Calculated properties

PtCu4, (001) film, about 7 Å thick, with Fe for the outermost Cu | r2SCAN | calculated band gap 0.0 eV
hexagonal Zn3Mg6Sr2 (space group P-62m), (10-10) surface plane, 7.4-Å-thick slab | HSE12s | density of states within about 0.2 eV of the Fermi energy 0.737 states/eV per atom
KScS2 (space group R-3m), (11-20) surface, 9.5 Å film | HSE06 | calculated band gap 2.7 eV
calcium titanate-type Al2MgO4, Ti replacing Al, 1 out of 12 | r2SCAN+D3(BJ)-ATM | net spin magnetisation per cell 1 μB | max. atomic spin moment ms 0.700 μB
tetragonal Al5AgCo4 (space group P4/mmm), (110) surface plane, 8.0-Å-thick slab | HSE06 (remark: doubtful: it includes the strain energy of another functional's geometry) | surface energy per unit area 2.1 J m⁻²
Ba2LaNbO6 (space group C2/m), In substituting for Nb, 1 in 4 | r2SCAN+rVV10 | ΔE_sub 8.7 eV
monoclinic ordered Cs0.5Rb0.5SbS2 (space group C2), (100) surface plane, 11.8-Å-thick slab | r2SCAN | electron affinity (EA) 2.7 eV
monoclinic ordered In0.375Ga0.25Al0.375As (space group Cm) | r2SCAN | lattice parameter a 13.70 Å | b lattice parameter 4.126 Å | unit-cell parameter c 14.29 Å
Ni2GeO4 (space group Fd-3m), Se substituting for Ni, 1 in 8 | PBEsol+DMFT | maximum long-time d-shell magnetic moment in the paramagnetic phase 1.889 μB | largest instantaneous d-electron local moment 1.920 μB
tetragonal ScSrAs (space group P4/nmm), (100) surface plane, 19.1-Å-thick slab | PBEsol | calculated band gap 0.0 eV
Sc2ZrNiCu2Al3 (space group Amm2), neutral Sc-on-Cu antisite, 36-atom cell | LDA | density of states within about 0.4 eV of the Fermi energy 0.726 states/eV per atom
monoclinic Ti6C3O2 (space group C2/m) | PBEsol | E_f -1.6 eV/atom
monoclinic Pt2IrLa3 (space group C2/m) | PET-MAD-S 1.6 (machine-learned potential) | volume 26 Å³/atom
monoclinic Mo8VNbSi6 (space group C2), neutral vacancy on the Si sublattice (next to 8 Mo, 1 Nb and 1 V), supercell size: 32 atoms, reference: pure elements | r2SCAN | ΔEf 3.3 eV
orthorhombic Al6Au5Ag3 (space group Amm2) | SevenNet-0 (machine-learned potential) | volume 17 Å³/atom
monoclinic ordered Cd0.25Zn0.75O (space group P21), As replacing O (site 1 of 4), 1 out of 16 | r2SCAN | lattice parameter a 5.990 Å | b lattice parameter 5.375 Å | unit-cell parameter c 6.754 Å | average distance from the impurity site to the 4 nearest atoms 2.430 Å | change in cell volume per atom 2.238 %
HfSnS2 (space group R-3m) | r2SCAN | density of states within about 0.2 eV of the Fermi energy 0.446 states/eV per atom | average Fermi velocity 6.894 10⁵ m/s
Pd2Ni12Ge7 (space group P-6) | optB86b-vdW | density of states within about 0.4 eV of the Fermi energy 0.439 states/eV per atom
monoclinic ordered In0.25Ga0.75SbSeTe2 (space group Pm) | PET-OMAD-S (machine-learned potential) (remark: doubtful: it includes the strain energy of another functional's geometry) | ΔH_mix relative to InSbSeTe2 (R3m) and GaSbSeTe2 (R3m) 13.75 meV/atom
cubic GaCu2Mn (space group Fm-3m), (110) surface plane, 4.1-Å-thick slab | PBEsol | surface energy per unit area 1.5 J m⁻²
rhombohedral Zr5O8 (space group R-3m) | MACE-MPA-0 (machine-learned potential) | volume 14 Å³/atom
monoclinic AgBrCl (space group P21/m) | r2SCAN+D4 | E_f -0.5 eV/atom
triclinic InAg3La3 (space group P-1), (010) surface plane, 11.2-Å-thick slab | r2SCAN | work function 2.8 eV
orthorhombic ordered AlP0.8Sb0.2 (space group Imm2) | PBEsol+D3 | directionally averaged hole effective mass (harmonic mean) 0.337 m0
kesterite SnZnCu2S4, Ni replacing Sn, 1 out of 5 | PBEsol+SOC | net spin magnetisation per cell 1.97 μB | max. atomic spin moment ms 0.969 μB | largest absolute orbital contribution to an atom's magnetic moment 0.086 μB
rhombohedral VZrHf5N7 (space group R3m) | SevenNet-0 (machine-learned potential) (remark: not the ground state) | E_f -1.6 eV/atom
triclinic ordered PtSe1.8Te0.2 (space group P1) | r2SCAN | density of states within about 0.4 eV of the Fermi energy 0.245 states/eV per atom
monoclinic Pt2ScLaGe2 (space group C2/m) | r2SCAN | density of states within about 0.4 eV of the Fermi energy 0.382 states/eV per atom
Ti2ZnSn (space group I4/mmm) | MS1 (remark: doubtful: it includes the strain energy of another functional's geometry) | E_f -0.4 eV/atom
monoclinic ordered Mg0.8Zn0.2S0.8Te0.1Se0.1 (space group Cm) | MACE-MPA-0 (machine-learned potential) | volume 24 Å³/atom
hexagonal Nb3Se4 (space group P63/m), Rh replacing Nb, dopant: Rh, 8.33% | r2SCAN | lattice parameter a 10.12 Å | unit-cell parameter c 3.491 Å | average distance from the impurity site to the 8 nearest atoms 2.740 Å | change in cell volume per atom 0.508 %
TaRhCu4 (space group F-43m), Pt substituting for Rh, 1 in 4 | PBEsol | density of states within about 0.4 eV of the Fermi energy 0.428 states/eV per atom